Computed values

PET-OMAD-S (machine-learned potential) predicts that a neutral iridium antisite on the rhodium site (Ir_Rh) in ScIrRh6 (#225) (relative to the pure elements, supercell of 32 atoms) has a formation enthalpy of -0.02 eV.
r²SCAN gives neutral carbon at an interstitial site (C_i) in ScRh4Ga3 (#47) (32-atom simulation cell) an electronic density of states near the Fermi level (within about 0.4 eV) of 0.315 states/eV per atom.
r2SCAN+D3(BJ) gives an ultrathin sheet of ZrTe2 (#166) (N = 4 layers) an electronic density of states near the Fermi level (within about 0.2 eV) of 0.219 states/eV per atom.
GGA-PBEsol predicts that Mn3CoNi4Al8 (#139) has a polycrystalline transverse sound velocity of 3.554 km s⁻¹ and a ΘD (elastic) of 517.6 K.
r2SCAN+D3(BJ) predicts that an ultrathin sheet of Li2SeI6 (#148) (N = 3 layers) has a valence band maximum below the vacuum level of 6.59 eV.
HSE predicts that La2Ni3PtSi2Ge2 (#24) has a calculated electronic band gap of 0.00 eV.
PBEsol+DMFT gives a neutral cobalt monovacancy (V_Co) (next to 10 Co and 2 Ni) in Co8Ni (#139) (27-atom simulation cell) a maximum dynamically screened moment of a d shell in the paramagnetic state of 1.050 μB and a largest instantaneous d-shell magnetic moment of 1.697 μB.
r²SCAN gives a (11-20)-oriented LaScO3 surface (#187) (14.8 Å slab) a valence band maximum below the vacuum level of 4.99 eV.
r2SCAN+rVV10 gives Pt3TiTeSe7 (#8) an electronic density of states near the Fermi level (within about 0.4 eV) of 0.178 states/eV per atom.
GGA-PBEsol predicts that a (110)-oriented IrNi3 surface (#123) (11.0 Å slab) has a net magnetization of 0.30 μ_B/atom.
MACE-MPA-0 (machine-learned potential) predicts that a (100)-oriented NpNi2Ge2 surface (#139) (6.0 Å slab) (remark: not the ground state) has a surface formation energy of 1.45 J/m^2.
r²SCAN predicts that a nickel dopant on a platinum site (Ni_Pt) in Ba2PtZn2 (#12) (1 in every 6 substituted) has an electronic density of states near the Fermi level (within about 0.4 eV) of 0.636 states/eV per atom.
r2SCAN+SOC predicts that a (100)-oriented CaAuAl surface (#129) (15.0 Å slab) has an E_vac − EF of 3.52 eV.
SOGGA predicts that a neutral indium antisite on the arsenic site (In_As) (site 1 of 2) in In4NAs3 (#38) (relative to the pure elements, supercell of 32 atoms) (remark: doubtful: it includes the strain energy of another functional's geometry) has a formation enthalpy of 1.26 eV.
r²SCAN gives a germanium dopant on an arsenic site (Ge_As) (site 3 of 7) in In4GaAl2As7 (#8) (1 in every 21 substituted) a substitution energy of 1.68 eV.
HSE gives a neutral cadmium monovacancy (V_Cd) in K4CdBi2 (#166) (28-atom simulation cell) (remark: doubtful) a calculated width of the largest electronic gap close to EF of 0.455 eV.
GGA-PBEsol gives FeNi2 (#189) a cell volume per atom of 10.7 Å³ per atom.
HSE gives a lead dopant on a silver site (Pb_Ag) (next to 6 Ag, 2 Ba and 4 Zn) in BaAg7Zn5 (#8) (1 in every 14 substituted) an electronic density of states near the Fermi level (within about 0.4 eV) of 0.291 states/eV per atom.
HSE predicts that a (111)-oriented SrTl3 surface (#221) (8.4 Å slab) has an E_vac − EF of 3.21 eV.
HSE predicts that Y2Ni2Al3Ga (#8) has an E_f of -0.73 eV per atom.
SevenNet-l3i5 (machine-learned potential) gives a (11-20)-oriented Ga3AlPSb3 surface (#156) (4.2 Å slab) a surface formation energy of 0.39 J/m^2.
GGA-PBEsol gives MgMnCu2S4 (#121) a bulk modulus B of 80 GPa.
PET-MAD-S 1.6 (machine-learned potential) gives Ta5Nb4Ru (#123) an elastic tensor component C44 of 46.23 GPa, a Voigt-Reuss-Hill Poisson ratio ν_VRH of 0.350, a longitudinal wave speed cL in a polycrystal of 3.945 km s⁻¹, a polycrystalline transverse sound velocity of 1.893 km s⁻¹ and a ΘD (elastic) of 243.7 K.
HSE predicts that a phosphorus dopant on a selenium site (P_Se) (site 3 of 4) in W2RuSe4 (#2) (1 in every 16 substituted) (remark: doubtful: it includes the strain energy of another functional's geometry) has a substitution energy of 1.78 eV.